rhombohedral SmUO<sub>4</sub> (space group #166)
functional: r2SCAN+U shifted to the HSE06 gap
index of refraction at 589 nm for light polarized perpendicular to the c-axis: 2.24
refractive index for 589 nm light polarised parallel to the c-axis: 2.28

monoclinic Na<sub>2</sub>Tl(CO<sub>3</sub>)(PO<sub>4</sub>) (space group #11)
functional: r2SCAN shifted to the HSE06 gap
refractive index n along [010] at λ = 589 nm: 1.67
n (λ = 589 nm, E at 4° to a): 1.67
refractive index at 589 nm nearly normal to the ab plane: 1.73

monoclinic Bi<sub>2</sub>OF<sub>4</sub> (space group #15)
functional: r2SCAN shifted to the HSE06 gap
refractive index n along [010] at λ = 589 nm: 1.98
n (λ = 589 nm, E at 3° to a): 1.98
refractive index at 589 nm nearly normal to the ab plane: 2.01

tetragonal Rb<sub>2</sub>TiBr<sub>2</sub>Cl<sub>4</sub> (space group #139)
functional: r2SCAN+rVV10 shifted to the HSE06 gap
index of refraction at 589 nm for light polarized perpendicular to the c-axis: 2.01
refractive index for 589 nm light polarised parallel to the c-axis: 2.12

monoclinic Li<sub>2</sub>ScNpCl<sub>8</sub> (space group #10)
functional: r2SCAN+rVV10 shifted to the HSE06 gap
n (λ = 589 nm, E at 37° to a): 1.79
refractive index at 39° from [001] at a wavelength of 589 nm: 1.87
refractive index n along [010] at λ = 589 nm: 1.95

triclinic C<sub>12</sub>H<sub>22</sub>N<sub>4</sub> (space group #2)
functional: r2SCAN+rVV10 shifted to the HSE06 gap
refractive index at 30° from [001] at a wavelength of 589 nm: 1.61
refractive index at 589 nm for light polarized at 6° to b: 1.68
n (λ = 589 nm, E at 44° to a): 1.91

monoclinic Mn<sub>6</sub>OF<sub>11</sub> (space group #8)
functional: r2SCAN+U shifted to the HSE06 gap
n (λ = 589 nm, E at 45° to a): 1.49
refractive index n along [010] at λ = 589 nm: 1.57
refractive index at 25° from [001] at a wavelength of 589 nm: 2.02

Li4Ca2MgSi2N6 (space group C2/m)
functional: r2SCAN shifted to the HSE06 gap
refractive index n along [010] at λ = 589 nm: 2.08
n (λ = 589 nm, E at 15° to a): 2.08
refractive index at 19° from [001] at a wavelength of 589 nm: 2.14

FrAgF3 (space group I4/mcm)
functional: r2SCAN shifted to the HSE06 gap
index of refraction at 589 nm for light polarized perpendicular to the c-axis: 2.13
refractive index for 589 nm light polarised parallel to the c-axis: 3.52

triclinic Ba<sub>3</sub>SrMo<sub>4</sub>O<sub>16</sub> (space group #1)
functional: r2SCAN shifted to the HSE06 gap
refractive index at 589 nm for light polarized at 32° to b: 1.97
n (λ = 589 nm, E at 4° to a): 2.00
refractive index at 39° from [001] at a wavelength of 589 nm: 2.00

monoclinic Sr<sub>2</sub>CdO<sub>2</sub>Cl<sub>2</sub> (space group #12)
functional: r2SCAN shifted to the HSE06 gap
RI (λ = 589 nm, ⊥ ab plane): 1.82
refractive index n along [010] at λ = 589 nm: 1.83
index of refraction for a-polarized light (589 nm): 1.84

trigonal CsPbNiF<sub>6</sub> (space group #149)
functional: r2SCAN+U shifted to the HSE06 gap
index of refraction at 589 nm for light polarized perpendicular to the c-axis: 1.73
refractive index for 589 nm light polarised parallel to the c-axis: 1.54

orthorhombic Ag<sub>3</sub>SbF<sub>8</sub> (space group #21)
functional: r2SCAN+rVV10 shifted to the HSE06 gap
index of refraction for a-polarized light (589 nm): 1.61
refractive index n along [010] at λ = 589 nm: 1.61
refractive index for 589 nm light polarised parallel to the c-axis: 1.65

Rb2UTe3 (rubidium uranium telluride) (space group C2/m, monoclinic)
functional: r2SCAN+rVV10 shifted to the HSE06 gap
RI (λ = 589 nm, ⊥ ab plane): 2.43
refractive index n along [010] at λ = 589 nm: 2.63
index of refraction for a-polarized light (589 nm): 2.63

monoclinic K<sub>2</sub>Li<sub>2</sub>PaS<sub>4</sub> (space group #12)
functional: r2SCAN shifted to the HSE06 gap
refractive index at 6° from [001] at a wavelength of 589 nm: 2.02
589 nm index of refraction with vibration direction approximately normal to (100): 2.11
refractive index n along [010] at λ = 589 nm: 2.13

triclinic KAuI<sub>6</sub> (space group #2)
functional: r2SCAN+rVV10 shifted to the HSE06 gap
refractive index at 16° from [001] at a wavelength of 589 nm: 2.91
n (λ = 589 nm, E at 44° to a): 3.74
refractive index at 589 nm for light polarized at 39° to b: 3.75

monoclinic NaLi<sub>3</sub>Pa<sub>2</sub>Se<sub>6</sub> (space group #12)
functional: r2SCAN shifted to the HSE06 gap
refractive index at 24° from [001] at a wavelength of 589 nm: 2.43
refractive index at 589 nm for light polarized at 44° to b: 2.50
n (λ = 589 nm, E at 44° to a): 2.74

K2LiPu3O12 (space group R-3m)
functional: r2SCAN shifted to the HSE06 gap
index of refraction at 589 nm for light polarized perpendicular to the c-axis: 2.47
refractive index for 589 nm light polarised parallel to the c-axis: 2.11

triclinic Cu<sub>3</sub>Cr<sub>4</sub>(PO<sub>4</sub>)<sub>6</sub> (space group #2)
functional: r2SCAN+U shifted to the HSE06 gap
refractive index at 44° from [001] at a wavelength of 589 nm: 1.82
n (λ = 589 nm, E at 15° to a): 1.88
refractive index at 589 nm for light polarized at 19° to b: 1.95

K3Y2UTe6 (potassium yttrium uranium telluride) (space group C2/m, monoclinic)
functional: r2SCAN+rVV10 shifted to the HSE06 gap
RI (λ = 589 nm, ⊥ ab plane): 2.38
refractive index n along [010] at λ = 589 nm: 2.39
index of refraction for a-polarized light (589 nm): 2.39

orthorhombic tantalum oxytrifluoride (TaOF<sub>3</sub>) (space group #63)
functional: r2SCAN+rVV10 shifted to the HSE06 gap
index of refraction for a-polarized light (589 nm): 1.74
refractive index n along [010] at λ = 589 nm: 1.76
refractive index for 589 nm light polarised parallel to the c-axis: 1.86

monoclinic Rb<sub>3</sub>LaBi<sub>2</sub>S<sub>6</sub> (space group #12)
functional: r2SCAN shifted to the HSE06 gap + spin-orbit coupling
RI (λ = 589 nm, ⊥ ab plane): 2.66
refractive index n along [010] at λ = 589 nm: 3.02
index of refraction for a-polarized light (589 nm): 3.02

triclinic Ca<sub>2</sub>Ru<sub>7</sub>O<sub>18</sub> (space group #2)
functional: r2SCAN shifted to the HSE06 gap
refractive index at 589 nm for light polarized at 34° to b: 3.15
n (λ = 589 nm, E at 24° to a): 3.50
refractive index at 28° from [001] at a wavelength of 589 nm: 5.10

NdZnB5O10 (space group P21/c)
functional: r2SCAN shifted to the HSE06 gap
n (λ = 589 nm, E at 11° to a): 1.74
refractive index n along [010] at λ = 589 nm: 1.76
refractive index at 52° from [001] at a wavelength of 589 nm: 1.77

NaTiO(AsO4) (space group P21/c)
functional: r2SCAN shifted to the HSE06 gap
n(589 nm) for E ⊥ bc: 1.86
refractive index n along [010] at λ = 589 nm: 1.89
refractive index for 589 nm light polarised parallel to the c-axis: 2.10

rhombohedral RaPH (space group #160)
functional: r2SCAN+rVV10 shifted to the HSE06 gap
index of refraction at 589 nm for light polarized perpendicular to the c-axis: 2.91
refractive index for 589 nm light polarised parallel to the c-axis: 2.61

orthorhombic RbAg<sub>2</sub>F<sub>3</sub> (space group #59)
functional: r2SCAN shifted to the HSE06 gap
index of refraction for a-polarized light (589 nm): 1.72
refractive index n along [010] at λ = 589 nm: 1.72
refractive index for 589 nm light polarised parallel to the c-axis: 1.76

tetragonal NH<sub>4</sub>TlCl<sub>4</sub> (space group #88)
functional: r2SCAN+rVV10 shifted to the HSE06 gap
index of refraction at 589 nm for light polarized perpendicular to the c-axis: 1.84
refractive index for 589 nm light polarised parallel to the c-axis: 1.82

orthorhombic PaIrS<sub>4</sub> (space group #66)
functional: r2SCAN shifted to the HSE06 gap
index of refraction for a-polarized light (589 nm): 3.59
refractive index n along [010] at λ = 589 nm: 3.44
refractive index for 589 nm light polarised parallel to the c-axis: 4.04

monoclinic C<sub>8</sub>H<sub>7</sub>BrO<sub>2</sub> (space group #4)
functional: r2SCAN+rVV10 shifted to the HSE06 gap
n (λ = 589 nm, E at 37° to a): 1.64
refractive index n along [010] at λ = 589 nm: 1.86
refractive index at 42° from [001] at a wavelength of 589 nm: 2.13

tetragonal LiBaInSb<sub>2</sub> (space group #119)
functional: r2SCAN+rVV10 shifted to the HSE06 gap
index of refraction at 589 nm for light polarized perpendicular to the c-axis: 3.83
refractive index for 589 nm light polarised parallel to the c-axis: 4.58

monoclinic Na<sub>2</sub>TlInS<sub>4</sub> (space group #10)
functional: r2SCAN shifted to the HSE06 gap
RI (λ = 589 nm, ⊥ ab plane): 2.62
refractive index n along [010] at λ = 589 nm: 2.82
index of refraction for a-polarized light (589 nm): 2.85